Computed values

## Pb2MgUO6 (space group P21/c)
HSE06, with r²SCAN's spin-orbit correction results
calculated photodiode Eg: 2.59 eV

## PtGeS (space group Pca2_1, orthorhombic)
HSE06, with r²SCAN's spin-orbit correction results
calculated photodiode Eg: 1.42 eV